Calculated properties

[rev-vdW-DF2//r2SCAN+rVV10] clean strained-Si (001) surface (2×1, +1.5% in-plane strain), reaction AsH3(g) → AsH2* + H* (dissociative adsorption) at the two atoms of one dimer (bare Si and bare Si), 2.44 nm² cell (remark: not checked against measurements): ΔE_ads before reaction (negative if bound) = -0.86 eV, E_rxn (product vs. separated reactants) = -2.32 eV
[RPBE//r2SCAN+rVV10] α-cristobalite SiO2(101) with a single-silanol density of 4.9 × 10^14 cm⁻², etch step (*CH2)(*O)2SiF + HF(g) → (*O)2SiF2 + *CH3 (HF breaking the Si-C back bond; CH2 in place of one of the site's O neighbours), 1.63 nm² cell (remark: not checked against measurements): adsorption energy of the reactant in the initial state, negative when bound = -0.41 eV, product energy with respect to the separated reactants = 0.22 eV